Computed values

At the r²SCAN level, the O–Ge complex (O_i–Ge_Zr) in monoclinic ZrO2 in #14 (charge 0, on the O site with 4 Zr at 2.15 to 2.27 Å, atom: Zr with 8 O at 2.03 to 2.66 Å, 2.7 Å from the defect) shows a ground-state Bader charge of Zr of 2.66 e and a Bader charge difference Δq of Zr (defective minus pristine crystal) of -0.01 e.
According to r²SCAN, substitutional Zn on the Hf site (Zn_Hf) in ordered Hf0.5Zr0.5O2 in #7 (-2 charge state, polar o-phase, Hf and Zr ordered on alternate (001) planes) has an atoms-in-molecules (AIM) charge of one zirconium atom 3.6 Å from the defect's center of 2.68 e.